Within r2SCAN on r2SCAN+rVV10 geometries, an In atom (bonded to 3 Cl, and to O of the surface) of intact adsorbed InCl3 on α-cristobalite SiO2 (101) with a trimethylsiloxy grafting density of 2.4 nm⁻² and a surface OH density of 2.4 nm⁻² (0.61 nm⁻² coverage) (remark: one of several forms of this termination) is found to have a ground-state partial charge on In from Bader analysis of 1.67 e, a Bader charge of In with the core hole (hole charge included) of 2.06 e and a Bader electrons gained by the adsorbate upon core-hole creation (overestimates the charge transfer) of 0.16.
Within rev-vdW-DF2, gaseous V2(OiPr)8 in the saturated vapor over solid V2(OiPr)8 (molecular solid, space group: P-1, formula units per primitive cell: 1) (remark: this method missed its lab check on differences between like compounds; melting and decomposition are ignored; this method overstates metal-organics' vapor pressures, on average over tenfold; this functional's sublimation energies depend on the pseudopotentials) is found to have an equilibrium mole fraction at the temperature corresponding to a vapor pressure of 1 mmHg of 2.1e-07.
the second transition state in the aqueous cleavage of the Hf-O bond of Hf(OSiH3)2(OH)-OSiH3 (a cluster model of a silicate of Hf) by HF2⁻ (3 further explicit waters, etchant at 1 mol/L, a path on which the metal first binds the new group; at this point: Hf-F forms) was studied in B3LYP-D4/C-PCM, where its interatomic distance r(Hf-O) for the bond to the departing group equals 2.027 Å, its absolute value of the imaginary frequency equals 120 cm⁻¹, its r(Hf–F, forming) equals 2.760 Å and its angle between the incoming and leaving groups at the reaction center equals 137 deg.
Within ωB97M-V/SMD//B3LYP-D4, the first transition state in the aqueous oxidation of the Si-Si bond of Si(OH)2-Si on an edge of a ten-atom cage cut from silicon and capped with H, as on a (100) face (a cluster model of silicon) by H2O2 with NH3 (3 further explicit waters, etchant at 1 mol/L, its parts already together, multistep oxidation; at this point: Si-O forms) is found to have a WBI(Si–Si_leaving) of 0.83, a partial charge on the central Si from IAO population analysis of 1.17 e, an IAO charge on the leaving Si of -0.06 e and a forming-bond Si–O Wiberg index of 0.19.